Calculated properties

Task: estimate the r²SCAN result for galena (PbS) in Fm-3m (at 1 GPa).
Answer: mean electron effective mass 0.17 m_e
Measurements on PbS (halite, Fm-3m) at ambient pressure find an electron mass of 0.16 m_e (density-of-states).

Task: estimate the GGA-PBEsol result for GaAlB₂N₄ in Cm, #8 (-2.4% biaxial strain in the (001) plane).
Answer: mean electron effective mass 0.67 m_e

Task: estimate the DFT-LDA result for CdHgZnTe₃ in Imm2, #44 (remark: doubtful: the gap is so narrow that the bands may be inverted).
Answer: mean electron effective mass 0.02 m_e

Task: estimate the PBEsol+D3(BJ) result for Ga₄PSb₂As in Pm, #6 (remark: doubtful: the gap is so narrow that the bands may be inverted).
Answer: mean electron effective mass 0.03 m_e

Task: estimate the GGA-PBEsol result for lithium aluminum nitride (Li₃AlN₂) in I4₁/amd, #141.
Answer: mean electron effective mass 0.15 m_e

Q: What does PBE+D4 give for a sheet of ordered InSe₀.₅S₀.₅ (+1% biaxial strain in its plane)?
A: The mean electron effective mass is 0.21 m_e.

Q: What does r²SCAN give for NaAgSe in I4/mmm, #139?
A: The mean electron effective mass is 0.38 m_e.

Q: What does DFT-LDA give for BaCaHf₂O₆ in P4mm, #99?
A: The mean electron effective mass is 0.55 m_e.

Q: What does optB88-vdW give for Al4N3P in Pm?
A: The mean electron effective mass is 0.25 m_e.

Q: What does DFT-LDA give for Sr₂SnTiO₆ in P4/mmm, #123 (at 12 GPa) (remark: doubtful)?
A: The mean electron effective mass is 1.47 m_e.

Q: What does optB86b-vdW+U give for ordered Hf₀.₇₅Ti₀.₂₅O₂ in P4/mmm, #123 (at 20 GPa)?
A: The mean electron effective mass is 1.78 m_e.

Q: What does RPBE+D3 give for PbSiCl₆ in C2, #5 (remark: doubtful)?
A: The mean electron effective mass is 1.91 m_e.

Q: What does r²SCAN give for hafnium silicate (HfSiO₄) in P2₁, #4 (-3% biaxial strain in the (001) plane)?
A: The mean electron effective mass is 0.64 m_e.

Task: estimate the GGA-PBE result for kappa-alumina (+2% biaxial strain in the (001) plane).
Answer: mean electron effective mass 0.37 m_e

Task: estimate the GGA-PBEsol result for Zn₇S₄Se₃ in R3m, #160.
Answer: mean electron effective mass 0.14 m_e

Task: estimate the GGA-PBE result for CsAgH₄SO₅ in Cm, #8.
Answer: mean electron effective mass 1.05 m_e

Task: estimate the GLLB-SC result for Cu₃VSe₂S₂ in Cmm2, #35 (+2.4% biaxial strain in the (010) plane).
Answer: mean electron effective mass 1.63 m_e

Task: estimate the r²SCAN+D3(BJ)-ATM result for ordered AlAs₀.₅Sb₀.₅ in P3m1, #156.
Answer: mean electron effective mass 0.14 m_e

Q: What does GGA-PBEsol give for berlinite (aluminum phosphate) in P3₁21, #152 (+3% uniaxial strain along [11-20], other dimensions held)?
A: The mean electron effective mass is 0.52 m_e.

Q: What does r²SCAN+rVV10 give for Be4I5Br3 in P1 (at 0.5 GPa) (remark: doubtful)?
A: The mean electron effective mass is 0.84 m_e.

Task: estimate the PBE+D3 result for ordered SnS₀.₅Se₁.₅ in P3̄m1, #164 (at 1.5 GPa).
Answer: mean electron effective mass 0.29 m_e

Q: What does GGA-PBE give for GaYN₂ in P4̄m2, #115?
A: The mean electron effective mass is 0.22 m_e.

Q: What does GGA-PBEsol give for cubic BaTiO3 in Pm-3m?
A: The mean electron effective mass is 0.57 m_e.
In experiments on BaTiO3 (P4mm), the electron mass is 6.5 m_e (n-type).

Q: What does mBJ give for Li₂ZnO₂ in P2₁/c, #14?
A: The mean electron effective mass is 0.60 m_e.